Within LAK with a full core hole on r2SCAN geometries, an O atom (neighbours Ga at 1.79 Å (which has 4 O), In at 2.13 Å (5 O), In at 2.17 Å (4 O); 2.68 Å from the defect) at an O vacancy (charge 0; the missing O was bonded to 1 In, 2 Ga and 1 Zn; nearest metals Ga at 1.5 Å, In at 1.9 Å, Zn at 2.0 Å, Ga at 2.4 Å and In at 3.2 Å) in amorphous In-Ga-Zn oxide (In:Ga:Zn = 2:1:3) (1 eV broadening, energy scale calibrated to ZnO's measured peak) (remark: such values missed their lab check; a learned potential made the glass) is found to have an onset energy of the oxygen K-edge NEXAFS spectrum at the 0.25 Mb level of 531.50 eV, a spectral centroid Ec of the oxygen K-edge absorption in the range 528 to 548 eV of 538.48 eV, a position of the 1st of 4 absorption peaks at the O K edge of 533.0 eV, an energy of the 2nd of 4 peaks in the O K-edge XANES of 536.0 eV, a position of the 3rd of 4 oxygen K-edge X-ray absorption peaks of 538.0 eV and an energy of the 4th of 4 peaks in the oxygen K-edge X-ray absorption spectrum of 541.8 eV.
the reaction Al(C2H5)F2* → Al(C2H5)F* + F* on Al-terminated NiAl(100) was studied in rev-vdW-DF2, where its breaking Al-F bond distance at the TS equals 3.09 Å, its ν‡ (magnitude of the imaginary frequency, fixed slab) equals 53 cm^-1, its q_Bader(ads) at the TS equals -1.55 e and its zero-point energy correction to the forward activation energy equals -0.02 eV.
Within r2SCAN with a full core hole, an O atom (neighbours Ga at 1.82 Å (which has 4 O), Zn at 1.99 Å (5 O), In at 2.05 Å (6 O)) in reduced-density amorphous InGaZnO₄ (ρ = 5.24 g cm⁻³) (non-defective cell, melt-quench realization 5, spectrum broadened by 1 eV, photon energies calibrated using the experimental ZnO peak) (remark: such values missed their lab check; a learned potential made the glass) is found to have an onset energy of the oxygen K-edge NEXAFS spectrum at the 0.25 Mb level of 531.98 eV, a spectral centroid Ec of the oxygen K-edge absorption in the range 528 to 548 eV of 538.95 eV, a position of the 1st of 4 absorption peaks at the O K edge of 533.7 eV, an energy of the 2nd of 4 peaks in the O K-edge XANES of 539.0 eV, a position of the 3rd of 4 oxygen K-edge X-ray absorption peaks of 542.7 eV and an energy of the 4th of 4 peaks in the oxygen K-edge X-ray absorption spectrum of 545.5 eV.
HCOOH(ads) → CHOH(ads) + O(ads) on Mo(321) at a CO precoverage of 9.0 nm⁻² (slab cell with a surface area of 1.11 nm²) was studied in r2SCAN+rVV10//rev-vdW-DF2 (remark: the same calculation in rev-vdW-DF2 missed its lab check on clean surfaces' barriers; the layer has a lower arrangement that the search missed; the barrier may be too high, as the path starts above the reactants' lowest state; the layer rearranges into a higher form than its reference, and a lower one may exist; the search may have missed a lower arrangement of the layer; any barrier to entering the layer is left out), where its transition-state energy referenced to the vapor-phase reactant equals -0.66 eV.
The O-vacancy pair (Oᵢ–Vac_{Al}) in vanadium trialuminide (Al₃V) [I4/mmm] (V_Al at Wyckoff 4d, D0₂₂ (Al3Ti-type)) was studied in RPBE (remark: not checked against measurements; it's magnetic in only some functionals), where its defect formation energy relative to the lowest-energy O site at the Al-rich limit where a native defect becomes spontaneous equals 2.88 eV, its defect formation energy relative to the lowest-energy O site at the V-rich limit where a native defect becomes spontaneous equals 0.55 eV and its formation energy relative to the most stable O site, at the midpoint of the chemical potential range equals 1.49 eV.
Within rev-vdW-DF2 on r2SCAN+rVV10 geometries, one He atom in amorphous phase of Y₂O₃ (at one cell's bottleneck, in a ring of 3 Y and 3 O atoms, centred 1.92 Å from the nearest atom of the undisturbed glass, closest contact He to O 2.08 Å) (remark: not checked against measurements; a learned potential made the glass; bonds of the glass change) is found to have an activation energy of permeability (peak of the lowest-barrier path across the glass, gas-phase reference) of 1.45 eV and an energy barrier for diffusion along the easiest path through the glass (highest point minus lowest-energy site) of 1.01 eV.
CH₃C(CH₂)CH₃* → CH₃C(CH₂)CH₂* + H* on Al/Ru-terminated RuAl(110) was studied in harmonic transition-state theory on RPBE//rev-vdW-DF2, where its log10 of the forward rate coefficient in s⁻¹ at 200 °C equals 9.3, its log10 of the forward rate coefficient in s⁻¹ at 300 °C equals 9.9, its log10 of the forward rate coefficient in s⁻¹ at 400 °C equals 10.4, its base-10 logarithm of the per-site reverse rate constant in s⁻¹ at 300 °C and unit coverages equals 6.1 and its reactive sticking coefficient at 300 °C (log10) equals -6.2.
Interstitial Au in HfZrO4 [Cmmm] (with the pure elements as reservoirs) was studied in DFT-HSE06 (remark: a lower state may be missing; an unsure finite-size correction; not checked against measurements), where its energy of formation for net charge +5 with the electron chemical potential at the VBM equals -2.90 eV.
Solute Fe atoms in titanium diboride (TiB₂) [P6/mmm] (chemical potentials bounded by the elemental phases or spontaneous vacancy formation, competing compounds not considered) was studied in PBEsol on r2SCAN geometries (remark: the same calculation in r2SCAN missed its lab check; may not be converged with the cell's size; this route is in doubt), where its activation energy for Ti-vacancy-mediated diffusion at equilibrium under Ti-rich conditions, referenced to the most stable site equals 11.43 eV and its activation energy for Ti-vacancy-mediated diffusion at equilibrium under B-rich conditions, referenced to the most stable site equals 7.44 eV.
Within HSE06 on r2SCAN geometries, an In atom (bonded to 5 O; to 6 O without the defect; 2.56 Å from the defect) at an O vacancy (charge 0; the missing O was bonded to 4 In; nearest metals In at 2.0 Å, In at 2.0 Å, In at 2.5 Å, In at 2.6 Å and In at 3.3 Å) in amorphous In-Zn oxide (In:Zn = 2:1) (remark: such values missed their lab check, which had only other elements; a learned potential made the glass; it may ionize in a larger cell; includes a lasting rearrangement of the glass) is found to have a C_Q (e²qQ/h) of ¹¹⁵In of -163 MHz.
Within RPBE//rev-vdW-DF2, the reaction HCl* + O* → OH* + Cl* on Si/Ti-terminated Ti₅Si₃(0001) (remark: not checked against measurements; the program warned about an electronic state; an adsorbed atom has sunk below the surface) is found to have a ΔE of reaction with adsorbates at infinite separation of -1.34 eV.
A Si atom (bonded to 2 O at 1.59 to 1.62 Å, 1 Ge at 2.37 Å and 1 Si at 2.37 Å; bonded to the added O; 0.4 Å into the Si0.75Ge0.25 from the Si0.75Ge0.25/SiO2 interface at the channel's upper face) at a Si dangling bond (backed by one Ge, one O and one Si) with added O (charge -1; 0.3 Å into the amorphous SiO2 from the Si0.75Ge0.25/SiO2 interface at the channel's upper face) in a stack of HfO₂/SiO₂ on s-Si₀.₇₅Ge₀.₂₅(001) (pseudomorphic to Si) was studied in HSE06 ΔSCF (remark: atoms' shifts narrowly missed their lab check; one small model of the interface; the alloy is an ordered stand-in; the frozen core made Si's shifts 12% too large in test molecules), where its Si 2p binding energy shift with respect to the same atom without the defect equals 0.20 eV.
Within PBEsol ΔSCF on HSE06 geometries, a Si atom (bonded to 4 O at 1.59 to 1.72 Å; 3.8 Å from the defect's centre; 1.7 Å into the amorphous SiO2 from the interface) at an O vacancy with added H (charge +3; 0.9 Å into the amorphous HfO2 from the interface) in a stack of a-HfO₂-coated a-SiO₂ (remark: atoms' shifts narrowly missed their lab check; one small model of the interface; includes a wider rearrangement of the stack; atoms move off their sites; the passivant doesn't stay bonded at the defect; the frozen core made Si's shifts 12% too large in test molecules) is found to have a ΔBE(Si 2p) vs. the interior mean of defect-free amorphous SiO₂ of 1.29 eV, an initial-state Si 2p CLS vs. the mean line of the defect-free a-SiO₂ interior of 1.45 eV and a Si 2p final-state shift, referenced to the mean peak position in the interior of the pristine amorphous SiO₂ of -0.16 eV.
Within DD-PBE0 on HSE06 geometries, N on O's site next to interstitial H in θ-Al2O3 [C2/m] (charge -1, spin 1/2, on the O site with 3 Al at a mean 1.83 Å, about Cs symmetry, nucleus: Al with 6 O at 1.78 to 2.03 Å, 4.69 Å from the atom with the most spin) (remark: this charge is never the stable one) is found to have a ²⁷Al CQ of -8.92 MHz and a net unpaired spin inside the atomic Voronoi polyhedron of 0.013 electrons.
Within r2SCAN ΔSCF on r2SCAN+rVV10 geometries, an F atom (in C4F5; bonded to C, and to Mg of the surface; one of 2 alike) of reacted hexafluorobutadiene (split into C4F5 (on Mg and O) and F (on Mg)) on bare MgO(100) surface (at a coverage of 0.71/nm²) (remark: its lab check passed, but had no case like this; other products may be lower) is found to have a F 1s BE (vs. E_vac of the adsorbate-free surface, one-point calibration to experiment) of 691.43 eV.
polar o-HfO₂ co-doped on the cation sublattice with Ca (3.12%) and Ta (6.25%) (σ = 0, Hf₂₉Ta₂CaO₆₄ SQS (one configuration), lowest path found for P reversal of 32 f.u., no constraint on the path) was studied in HSE06 on r2SCAN+rVV10 geometries, where its theoretical band gap (at the transition state) equals 5.41 eV.
Within r2SCAN ΔSCF on r2SCAN+rVV10 geometries, a C atom (in CO; bonded to O, and to 3 Pt of the surface) of the adsorbed product of the step Ni(CO)4 → Ni(CO)3* + CO* on Pt(111) (clean surface) (at a coverage of 0.94/nm²) (remark: not checked against measurements; the program warned about the relaxation's electronic state; the product may have lower forms) is found to have a C 1s BE shift (adsorbate-free surface WF added, ref. C bound to O and Ni in Ni(CO)₄ gas) of -2.47 eV, an initial-state part of the C 1s shift (relative to C bonded to O and Ni in gaseous Ni(CO)4, after adding the adsorbate-free surface's work function) of 0.83 eV and a final-state (screening) part of the C 1s shift (relative to C bonded to O and Ni in gaseous Ni(CO)4, after adding the adsorbate-free surface's work function) of -3.30 eV.
Within r2SCAN with half a core hole, an O atom (neighbours Ga at 1.82 Å (which has 4 O), Ga at 1.98 Å (5 O), In at 2.22 Å (5 O)) in amorphous In-Ga-Zn oxide (In:Ga:Zn = 1:4:1) (defect-free, quenched sample 7, 1 eV broadening, energy scale calibrated to ZnO's measured peak) (remark: such values missed their lab check; a learned potential made the glass) is found to have an onset energy of the oxygen K-edge NEXAFS spectrum at the 0.25 Mb level of 532.01 eV, a spectral centroid Ec of the oxygen K-edge absorption in the range 528 to 548 eV of 539.00 eV, a position of the 1st of 3 absorption peaks at the O K edge of 535.2 eV, an energy of the 2nd of 3 peaks in the O K-edge XANES of 539.3 eV and a position of the 3rd of 3 oxygen K-edge X-ray absorption peaks of 545.1 eV.
Within PBEsol ΔSCF on r2SCAN+rVV10 geometries, a C atom (bonded to 2 H, O and C) of intact adsorbed EtOH on fluorinated anatase TiO₂(101) bearing F at 5.2 terminal and 5.2 bridging sites per nm² (at a coverage of 0.86/nm²) (remark: its lab check passed, but had no case like this) is found to have a C 1s BE (vs. E_vac of the adsorbate-free surface, one-point calibration to experiment) of 292.73 eV.
B at the Σ11 (332)[1-10] symmetric tilt grain boundary in bcc W (interstitial, 4.25 solute atoms per nm²) was studied in PBEsol with spin–orbit coupling + Landauer transport (remark: the same calculation in r2SCAN missed its lab check on pure metals' clean boundaries; the functionals differ widely on the added resistance; may not be converged), where its added area-specific resistance vs. the undoped boundary equals -0.1 fΩ m², its Sharvin-corrected specific resistance equals 1.86 fΩ m², its mean electron reflection probability equals 59.5 % and its ballistic Landauer conductance per unit area equals 0.3194 ×10¹⁵ S/m².
The ligand transfer F* + Al(C2H5)3 → C2H5* + AlF(C2H5)2, which hands C2H5 to a top Al atom (originally bonded to 5 F) on α-AlF3(01-12) at its fivefold site (1.92 nm² cell) was studied in r2SCAN+rVV10 (remark: this method missed its lab check on barriers; a higher saddle may lie on the way; a lower path may exist; a more strongly bound state lies off this path; the product has a lower form), where its max_(i<j) (Ej − Ei) along the reaction path, including desorption equals 3.31 eV.
The band of the bend of OH bonded to Si (mixed with the Si-O stretch of OH bonded to Si; motion of the slab's own bonds; the higher in wavenumber of 2 such; one mode per cell) at the reacting site before the step O-HfCl3* + Me2NNH2 → O-HfCl2(NHNMe2)* + HCl (earlier: HfCl4 binds at O-H and loses Cl as HCl) on α-cristobalite SiO2(101) with 4.9 single silanols per nm² (1.6 nm² cell) was studied in r2SCAN+rVV10 (remark: not checked against measurements), where its IR intensity per cell with the field normal to the surface equals 0.3 km/mol.
Within r2SCAN+rVV10, a shorted metal/ferroelectric/metal capacitor with P4mm BaTiO₃ (001) on SrO-ended SrRuO₃(001) (bottom) and under SrO-ended SrMoO₃(001) (top) (17 cation planes thick, ending in TiO2, cubic perovskite SrRuO3 and cubic perovskite SrMoO3 strained to fit the film, abrupt single-domain model, polarized away from the top interface, reached by spontaneous reversal from the opposite polarity, planes counted from the interface that the polarization points away from) (remark: not checked against measurements) is found to have a Bader charge averaged over the cations in cation plane 7 of 2.29 e, a Bader charge averaged over the cations in cation plane 8 of 1.56 e, a Bader charge averaged over the cations in cation plane 9 of 2.29 e, a Bader charge averaged over the cations in cation plane 10 of 1.56 e, a Bader charge averaged over the cations in cation plane 11 of 2.29 e and a Bader charge averaged over the cations in cation plane 12 of 1.56 e.
Within HSE06 on r2SCAN geometries, an H atom (neighbours Ga at 1.63 Å (which has 3 O), In at 2.27 Å (5 O); nearest O at 2.63 and 2.65 Å) at an O vacancy holding one H (charge 0; as H on metal; the missing O was bonded to 3 Ga; nearest metals Ga at 1.6 Å, Ga at 1.9 Å, Ga at 2.3 Å, In at 3.3 Å and In at 3.7 Å) in amorphous oxide of In and Ga in the atomic ratio 1:2 (remark: a learned potential made the glass; it may ionize in a larger cell; this form is never the stable one in HSE06) is found to have a l = 0 component of the spin population in the atom's PAW augmentation sphere of 0.041 electrons.